Calculated properties

compound, symmetry, system, functional, remark, result
c-Si, -, "Sb on a lattice site paired with Te on a lattice site, charge 0, spin 1/2, about C3v symmetry, nucleus: Si with 3 Si at 2.33 to 2.34 Å and 1 Te at 2.57 Å, with the most spin, mean of 3 alike", DD-PBE0 on HSE06 geometries, the cell is far too small for this state; the isotropic part lacks core polarization, isotropic HFCC of ²⁹Si -8.68 MHz; anisotropic HF interaction constant b for ²⁹Si (defined by A∥ = a + 2b) -9.17 MHz
ruthenium impurity at the CSL Σ9 (114)[1-10] symmetric tilt boundary in fcc iridium, -, "solute on the Ir site 3.1 Å away from the interface plane, boundary area of 1.25 nm² per solute atom", DFT-r2SCAN, this method missed its lab check, segregation energy relative to a substitutional site in bulk Ir (negative = favorable segregation) 0.00 eV
reactant complex of the gas-phase ligand exchange ScCp3 + AlCl3 → ScCp2Cl + AlCpCl2, -, total electron spin 0, r²SCAN-D4//ωB97X-D3(BJ), not checked against measurements, "enthalpy minus the summed enthalpies of the isolated reactants, all at 298 K -112.0 kJ/mol"
H-terminated Ge(111) (one H per surface Ge atom), -, "etch step (*Ge)GeH3 + HF(g) + H2O(g) → *GeH + GeH3F(g) + H2O(g) (HF breaking the last Ge-Ge back bond, with H2O as the proton's relay), in-plane cell area of 1.25 nm²", r²SCAN+rVV10, -, final-state length of the newly formed Ge–H bond 1.54 Å
gaseous AlCl3(AsH3), -, name: (arsine)trichloroaluminium, binary-encounter-Bethe (BEB) theory on G0W0 levels//ωB97X-D3(BJ), this method missed its lab check, maximum total electron-impact ionization cross section 18.1 Å²
the gas-phase silylation RuOF4 + SiHCl3 → RuO(SiCl3)F3 + HF, -, -, ωB97M-V//ωB97X-D3(BJ), "not checked against measurements; a species has a lower, rearranged form", Δ_rH(298 K) -96.9 kJ/mol; Gibbs free energy of reaction at 100 °C and 1 bar -92.7 kJ/mol; Gibbs free energy of reaction at 200 °C and 1 bar -90.9 kJ/mol; Gibbs free energy of reaction at 300 °C and 1 bar -89.1 kJ/mol; Gibbs free energy of reaction at 400 °C and 1 bar -87.3 kJ/mol
hexagonal GeO2, -, "Al at the Ge position paired with F at the O position, energetically preferred configuration in each charge state", HSEsol, not checked against measurements, "relaxation volume ΔV_rel of the 0 charge state 4.5 Å³; dE_f/dε for biaxial strain in the (001) plane, tension positive, q = 0 -17 meV/%; dE_f/dε for uniaxial stress ∥ [100] (ε > 0 in tension, q = 0, min. over orientations) -20 meV/%; strain derivative of the defect formation energy for uniaxial stress along [100] (tensile strain positive), charge state 0, maximum over defect orientations 5 meV/%"
CH3CH2CH2* → CH3CHCH2* + H* on the Al-terminated NiAl(100) surface, -, -, RPBE//rev-vdW-DF2, not checked against measurements, Δ_rE for separately adsorbed species -0.16 eV
clean Rh(111), -, "ordered monolayer of the phosphonic acid C18H39O3P (R-PO(OH)2 → RPO3* + H2, R = octadecyl), grafting density 4.6 molecules/nm², 2 per simulation cell", rev-vdW-DF2, this kind of calculation missed its lab check; such tilts were far too large, mean tilt angle θ of the tails relative to the surface normal 39.5 °
a-GeSe, -, "reaction Ge-Se + H2 → Ge-H + H-Se of one molecule with one Ge-Se bond, at one Ge–Se bond taken as typical, 2.4 Å long and at 96° to the leaving atom's other bond, attacked Ge coordinated to 2 Se and 2 Ge, leaving Se to 2 Ge", r²SCAN on r²SCAN+rVV10 geometries, "barely checked against measurements; a learned potential made the glass; probably about 0.2 eV too low, to judge by coupled cluster on molecules", transition-state energy relative to the gas-phase molecule and pristine glass 2.21 eV; activation energy relative to the molecule's lowest-energy state next to the bond 2.05 eV
the gas-phase ligand exchange SiBr4 + BCl3 → SiBr3Cl + BBrCl2, -, -, ωB97X-D3(BJ), -, interatomic distance R(Si-Cl) of the newly created bond in the first product 2.02 Å; first-product Mayer bond order for the newly created Si–Cl bond 1.26; Hirshfeld atomic charge of silicon in product 1 0.28 e; B–Br internuclear separation for the new bond in the second-listed product 1.90 Å; Mayer bond order (MBO) of the newly formed B–Br bond in the second product 1.34; net charge on B in the second product from Hirshfeld population analysis 0.14 e
Ca-doped polar orthorhombic Hf0.75Zr0.25O2 (Pca2₁) with Ca on 3.12% of cation sites and charge-compensating vacancies on 1.56% of O sites, -, "fully relaxed, single Hf23Zr8CaO63 SQS", DFT-PBEsol, not checked against measurements, ε_∞ (mean) 5.16
"AlMe2(OiPr) adsorbed on chlorinated monoclinic HfO2(-111), with 2.3 terminal Cl and 6.9 bridging Cl per nm²", -, "adsorbed as the whole molecule, 0.76 per square nanometre", RPBE-D3//r²SCAN+rVV10, "not checked against measurements; counts from the monomer, though the vapour can be largely dimers", E_ad (negative values indicate attraction to the surface) -0.69 eV
"GaN(0001) with 75% of the surface Ga atoms terminated by NH2 and 25% by NH3, after replacement of 2.9 NH2/nm² with Cl", -, cell area 1.05 nm², rev-vdW-DF2//r²SCAN+rVV10, the polar slab has an unscreened field, "change in vacuum level on surface modification, aligned to the potential in the slab interior 0.68 eV"
TiSi2, "Fddd, no. 70", "S interstitial, alternative low-energy site, S kicks out a host Si atom and occupies its site, coordinated by 5 Ti and 7 Si, 0.06 Å from the nearest ideal Si position, with host Si displaced off-lattice", DFT-r2SCAN, -, net Bader charge of sulfur -1.15 e; Bader atomic volume of sulfur 17.5 Å³
clean Co(0001), -, "F atom (in F4W; bonded to W, and to Co of the surface; one of 2 alike) of the adsorbed product of the step WF5* → WF4* + F* (earlier: WF6 dissociates at its bond to F), coverage = 1.19/nm2", PBEsol ΔSCF on r²SCAN+rVV10 geometries, not checked against measurements; the product may have lower forms, "F 1s BE shift (after adding the work function of the surface without adsorbates, reference: F attached to W in WF6 vapor) -3.55 eV"